Simulation summary

compound	space group	system	observed	method	remark	result
MnS	Fm-3m	(110) surface, 6.8 Å film	-	DFT (PBEsol)	-	magnetization M 1.76 μB/atom
BaLaGaO4	P2_12_12_1	Cd incorporated on the Ga sublattice, site fraction 1/4	-	DFT (PBEsol)	-	total spin moment per cell 1 μ_B; maximum spin magnetic moment on a single atom 0.252 μ_B
(111) L12 NbZn3 surface	-	6.8 Å thick film	-	DFT (PBEsol)	-	vacuum work function 4.18 eV
Na3LiNb4O12	C2	-	-	MACE-MPA-0+D3(BJ) (machine-learned potential)	-	volume 13.7 A^3/atom
(010) PtPdGe2 surface	Pmn2_1	5.8 Å thick film	-	PET-OMat-S (machine-learned potential)	-	surface energy σ 1.13 J/m^2
(11-20) YCuOTe surface	P3m1	4.0 Å thick film	-	DFT (PBE)	-	electron affinity (EA) 2.48 eV
MoGeSi	I4mm	Mn substituting for Mo, 1 in 9	-	DFT (PBE)	-	energy of substitution 1.00 eV
Bi2Sb2S3Te3	-	atomically thin sheet	-	HSE03	-	calculated widest band gap in the vicinity of the Fermi level 1.241 eV; calculated E_gap (HOMO-LUMO) 1.241 eV
low cristobalite (SiO2)	-	(001) surface, 8.6 Å thick film	SiO2 (amorphous): ionisation energy = 9.4 eV	DFT (PBE)	-	ionization potential 7.88 eV
(11-20) Co2Pd surface	P-3m1	5.3 Å thick film	-	DFT-LDA	-	magnetization M 1.31 μB/atom
(11-20) LiMoC2 surface	R-3m	6.1 Å thick film	-	DFT (PBEsol)	-	vacuum work function 4.60 eV
W2Mo2S5Se3	Cm	atomically thin sheet, N = 2 layers	-	r2SCAN+D3(BJ)	doubtful	electron affinity (EA) 3.75 eV
CsFeSe2	Immm	neutral Se vacancy (2-fold site), 32 atoms per supercell	-	DFT (PBE)	-	mean density of states in a window of roughly ±0.4 eV centred on EF 0.585 states/eV per atom; maximum spin magnetic moment on a single atom 3.041 μ_B
InGa2AlS6	Cm	atomically thin sheet, N = 2 layers	-	vdW-DF2	doubtful	electron affinity (EA) 5.48 eV
NbWS4	Pmma	neutral S-on-W antisite, 24-atom cell	-	PBE+D3(BJ)	-	average outward movement of the atoms coordinating the defect site 0.078 Å; maximum atomic displacement in the host lattice 0.190 Å
Ge3C	R3m	-	-	DFT (PBE)	-	ΔHf 0.56 eV atom⁻¹
HfZr3Se8	P-3m1	atomically thin sheet, number of layers: 1	-	r2SCAN+rVV10	-	ionization potential 5.87 eV
(001) KNa2SbS4 surface	I-42m	3.9 Å thick film	-	DFT (r2SCAN)	-	surface energy σ 0.22 J/m^2
Mg2Si	Fm-3m	neutral Mg-on-Si antisite, 24 atoms per supercell	-	DFT (PBEsol)	-	average outward movement of the atoms coordinating the defect site 0.094 Å; maximum atomic displacement in the host lattice 0.094 Å
AlGa2As3	Imm2	Fe substituting for Ga, 1 in 10	-	DFT (PBE)	doubtful	energy of substitution 1.86 eV
BiSb5Te6	P3m1	Si substituting for Sb (site 3 of 5), 1 in 15	-	PET-OMAD-S+D3(BJ) (machine-learned potential)	-	energy of substitution 0.47 eV
Sn3Ge3N8	R-3m	neutral Li interstitial, 28-atom cell, from the pure elements	-	DFT (PBEsol)	-	ΔEf 0.85 eV
(010) Mg3Zn2O5 surface	Immm	8.6 Å thick film	-	SevenNet-0+D3(BJ) (machine-learned potential)	-	surface energy σ 1.18 J/m^2
(010) ZrTiSi2 surface	Pmn2_1	6.8 Å thick film	-	DFT (r2SCAN)	-	surface energy σ 2.50 J/m^2